Calculated properties

Mg2NiAu [P4/mmm] / r²SCAN / reflectivity (450 nm) 70 % / reflectivity (550 nm) 62 % / reflectivity (633 nm) 56 % / reflectivity (650 nm) 57 %
Fr2LiTmAt6 [Fm-3m] / r²SCAN+rVV10 / m_e* 1.30 m_0
NaSr2AcTe4 [P2/m] / r²SCAN+rVV10 shifted to the HSE06 gap / n_∞ 2.41 / ε_∞ 5.82 / n(589 nm) 2.63 / double refraction at long wavelengths 0.055 / birefringence Δn at 589 nm 0.070 / photon energy hν at the 1 per micron onset of direct absorption 2.76 eV
Ca2YNbO6 [C2/m] / r²SCAN / elastic tensor component C11 275 GPa / elastic tensor component C12 68.0 GPa / elastic tensor component C13 113 GPa / elastic tensor component C22 256 GPa / elastic tensor component C23 118 GPa / elastic tensor component C33 270 GPa
AgCu(SO4)2 [R-3] / HSE06 / calculated energy gap 1.39 eV
ErGa6 [P4/nbm] / r²SCAN / ε_2 at 0.5 eV excluding the intraband (Drude) term 47 / ε_2 at 0.75 eV excluding the intraband (Drude) term 40 / ε_2 at 1 eV excluding the intraband (Drude) term 39 / ε_2 at 1.25 eV excluding the intraband (Drude) term 44 / ε_2 at 1.5 eV excluding the intraband (Drude) term 50 / ε_2 at 2 eV excluding the intraband (Drude) term 37
Cs4LaU3Se8 [R-3m] / r²SCAN+rVV10 / formation energy per atom -1.74 eV per atom
CaMn2(P2O7)2 [P1] / r²SCAN+U / number of 3d electrons per manganese atom in filled states 4.9 / VBM-referenced center of mass of the occupied Mn 3d partial DOS -3.55 eV / number of 3p electrons per phosphorus atom in filled states 1.1 / VBM-referenced center of mass of the occupied P 3p partial DOS -5.71 eV / number of 2p electrons per oxygen atom in filled states 5.1 / VBM-referenced center of mass of the occupied O 2p partial DOS -3.35 eV
NaAg2NiCl6 [P1] / r²SCAN+U / EFG V_zz (Na) 0.171 ×10²¹ V/m² / Na-site field-gradient asymmetry parameter 0.56 / magnitude of C_Q(Na) 0.429 MHz / highest NQR transition frequency for Na 0.226 MHz / EFG V_zz (Ni) 1.64 ×10²¹ V/m² / Ni-site field-gradient asymmetry parameter 0.10
Mg4Ag15In [P4/mmm] / r²SCAN / avg. Bader vol. (Mg) 6.2 Å³ / avg. Bader vol. (Ag) 20.7 Å³ / avg. Bader vol. (In) 18.3 Å³
Y8SiAs4S3 [R-3m] / r²SCAN / formation energy per atom -1.91 eV per atom
C30H37NO6 [P1] / r²SCAN+rVV10 / EFG V_zz (N) -11.2 ×10²¹ V/m² / N-site field-gradient asymmetry parameter 0.18 / magnitude of C_Q(N) 5.55 MHz / highest NQR transition frequency for N 4.41 MHz
La2W3Si4 [P2_1/c] / r²SCAN / EFG V_zz (La) 13.7 ×10²¹ V/m² / La-site field-gradient asymmetry parameter 0.42 / magnitude of C_Q(La) 68.3 MHz / highest NQR transition frequency for La 14.4 MHz
La12Fe6Sn [Im-3] / r²SCAN / mean net atomic charge of La from Bader analysis 0.81 e / mean net atomic charge of Fe from Bader analysis -1.24 e / mean net atomic charge of Sn from Bader analysis -1.95 e
RuAsO4 [I4_1md] / r²SCAN / volume-normalised absorption cross-section of a small spherical particle in water over 400–700 nm 13 μm²/μm³ / volume-normalised absorption cross-section of a small spherical particle in water over 700–1350 nm 6.1 μm²/μm³
YFeB4 [Pbam] / r²SCAN / plasma energy ħω_p 2.09 eV / √⟨v_F²⟩ 2.75 ×10⁵ m/s / resistivity–mean free path product (ρλ) 34.4 ×10⁻¹⁶ Ω m² / lowest plasma frequency ω_p 1.71 eV / largest principal plasma frequency 2.47 eV / resistivity × MFP along the best axis 26.7 ×10⁻¹⁶ Ω m²
KICl4 [I4/mcm] / r²SCAN+rVV10 / m_e* 1.10 m_0
SrAu3Si2 [C2/m] / r²SCAN / avg. Bader vol. (Sr) 18.2 Å³ / avg. Bader vol. (Au) 23.6 Å³ / avg. Bader vol. (Si) 15.9 Å³
Cs2RbAcCl6 [C2/m] / r²SCAN+rVV10 / E(VB) − E(VB−1) 0.00 eV
Ti6NbRh5 [Immm] / r²SCAN / distance between the nearest titanium and rhodium atoms 2.64 Å / distance between the nearest titanium and niobium atoms 2.69 Å
NaBa3SbO6 [R-3c] / r²SCAN / number of 2p electrons per oxygen atom in filled states 5.3 / VBM-referenced center of mass of the occupied O 2p partial DOS -1.34 eV
Au5Sb [P-62m] / r²SCAN / ε_2 at 0.5 eV excluding the intraband (Drude) term 47 / ε_2 at 0.75 eV excluding the intraband (Drude) term 37 / ε_2 at 1 eV excluding the intraband (Drude) term 67 / ε_2 at 1.25 eV excluding the intraband (Drude) term 43 / ε_2 at 1.5 eV excluding the intraband (Drude) term 37 / ε_2 at 2 eV excluding the intraband (Drude) term 21
W2Co9Ni [P4/mmm] / r²SCAN / shortest Co–Co distance 2.44 Å / distance between the nearest cobalt and nickel atoms 2.44 Å / distance between the nearest tungsten and cobalt atoms 2.52 Å
RbTl5Cl6 [C2/m] / r²SCAN+rVV10 / compression modulus 24 GPa
Sc8ZnC4 [C2/m] / r²SCAN / distance between the nearest scandium and carbon atoms 2.25 Å / distance between the nearest scandium and zinc atoms 3.23 Å
C16H12N2O5Pb [C2/c] / r²SCAN+rVV10 / number of 2p electrons per nitrogen atom in filled states 3.5 / VBM-referenced center of mass of the occupied N 2p partial DOS -4.85 eV / number of 1s electrons per hydrogen atom in filled states 0.7 / VBM-referenced center of mass of the occupied H 1s partial DOS -6.08 eV / number of 6s electrons per lead atom in filled states 1.9 / VBM-referenced center of mass of the occupied Pb 6s partial DOS -5.28 eV
Hg2GeS [R3m] / r²SCAN+rVV10 / formation energy per atom -0.08 eV per atom
SrCoIrO6 [P312] / r²SCAN+U / V/N 13.1 Å³ per atom
Sr2Fe2O5 [Ima2] / r²SCAN+U / energy separation to the next valence band of the same spin 0.00 eV
LaYRhZn [F-43m] / r²SCAN / mean net atomic charge of La from Bader analysis 1.23 e / mean net atomic charge of Y from Bader analysis 1.55 e / mean net atomic charge of Rh from Bader analysis -1.87 e / mean net atomic charge of Zn from Bader analysis -0.92 e
SrSn8 [I4/mmm] / r²SCAN / bare Drude plasma energy 5.57 eV / smallest principal value of unscreened ħω_p 5.03 eV / lowest plasmon energy ħω_pl 12.86 eV / plasmonic figure of merit −ε′/ε″ at 633 nm 0.64 / solar absorptance of an opaque sample 22 % / daylight transmittance of a 10 nm film 10 %
ordered MgTe0.25Se0.5S0.25 [P-4m2] / r²SCAN+rVV10 / magnitude of C_Q(S) 3.83 MHz / highest NQR transition frequency for S 1.92 MHz